Formula  Symmetry  Case  Theory  Remark  Result
Al$_2$InN$_3$  I4/mmm  fixed Sc$_2$InN$_3$ cell  PBEsol  -  mean nearest-neighbour distance 2.088 Å; mean bond length between the Al site and its 6 nearest neighbours 2.245 Å
Zn$_2$ZrTiO$_6$  R3  fixed Ni$_2$ZrTiO$_6$ cell  PBE  -  mean nearest-neighbour distance 1.964 Å; mean bond length between the Zn site and its 6 nearest neighbours 2.136 Å
ordered NbAs$_{0.25}$P$_{0.75}$  C2  biaxially strained by +2.4% in the (001) plane, cell otherwise fixed  r²SCAN  -  mean nearest-neighbour distance 2.568 Å; shortest Nb–neighbor distance in the first coordination shell 2.554 Å; maximum first-shell Nb–neighbour separation r$_{max}$ 2.643 Å
Cd$_2$In$_2$O$_5$  P$\bar{3}$m1  fixed Cd$_2$Au$_2$O$_5$ cell  PBE+D3(BJ)  -  mean nearest-neighbour distance 2.245 Å; mean bond length between the In site and its 6 nearest neighbours 2.260 Å
Mn$_2$AuZn  P4/mmm  uniaxial strain ∥ [110]: +2.25%, transverse dimensions constant  PBE  not the ground state  mean nearest-neighbour distance 2.694 Å; shortest Au–neighbor distance in the first coordination shell 2.757 Å; maximum first-shell Au–neighbour separation r$_{max}$ 3.207 Å
zinc blende ZnSe  -  uniaxial strain ∥ [111]: +2%, transverse dimensions constant  PBEsol  -  mean nearest-neighbour distance 2.454 Å; shortest Se–neighbor distance in the first coordination shell 2.454 Å; maximum first-shell Se–neighbour separation r$_{max}$ 2.469 Å
Ga$_4$P$_3$N  Cm  biaxially strained by +2.4% in the (010) plane, cell otherwise fixed  PBE  -  mean nearest-neighbour distance 2.222 Å; shortest Ga–neighbor distance in the first coordination shell 2.079 Å; maximum first-shell Ga–neighbour separation r$_{max}$ 2.487 Å
AlB$_2$N$_3$  Cm  biaxially strained by +2.4% in the (001) plane, cell otherwise fixed  rev-vdW-DF2  -  mean nearest-neighbour distance 1.550 Å; shortest Al–neighbor distance in the first coordination shell 1.874 Å; maximum first-shell Al–neighbour separation r$_{max}$ 2.025 Å
Ba$_2$ZrTiO$_6$  Pmm2  sheared by +0.75% between the [001] and [100] axes  PBE  doubtful: the cells may differ in a second way, such as a distortion that only some of them made, so their differences needn't come from the stated change  mean nearest-neighbour distance 2.140 Å; shortest Ba–neighbor distance in the first coordination shell 2.844 Å; maximum first-shell Ba–neighbour separation r$_{max}$ 3.099 Å
ScInAlN$_3$  P3m1  uniaxial strain ∥ [1$\bar{1}$00]: -4.5%, transverse dimensions constant  LDA  -  mean nearest-neighbour distance 2.086 Å; shortest N–neighbor distance in the first coordination shell 2.007 Å; maximum first-shell N–neighbour separation r$_{max}$ 2.270 Å
VCoNiSi$_3$  R3m  uniaxial strain ∥ [0001]: +3.6%, transverse dimensions constant  r²SCAN  -  mean nearest-neighbour distance 2.336 Å; shortest V–neighbor distance in the first coordination shell 2.319 Å; maximum first-shell V–neighbour separation r$_{max}$ 2.716 Å
potassium selenide (K$_2$Se)  P6$_3$/mmc  fixed K$_2$S cell  LDA  -  mean nearest-neighbour distance 3.103 Å; mean bond length between the Se site and its 3 nearest neighbours 2.959 Å